Simulation summary

With r2SCAN ΔSCF on r2SCAN+rVV10 geometries, we obtain for a surface Mo atom (bonded to 2 O and 10 Mo, and to N of the adsorbate; 1.1 Å below the adsorbate-free surface's top heavy atom) beside intact adsorbed Zr(NMe2)4 on half-monolayer (2×1) phase of O in triply coordinated sites on Mo(110) (coverage 0.89 per nm²) (remark: its lab check passed, but had no case like this; partly dissociated, with a bond stretched by over 18%) a Mo 3d5/2 core-level binding energy (CLBE, Fermi-level reference, aligned to one measured peak) of 228.37 eV, a molybdenum 3d5/2 core-electron binding energy shift (ΔCEBE) from the same level in the substrate of 0.48 eV, a Mo 3d5/2 core-level shift excluding final-state screening, relative to the same line of the substrate of 0.52 eV and a screening component of the substrate-referenced molybdenum 3d5/2 binding-energy shift of -0.04 eV.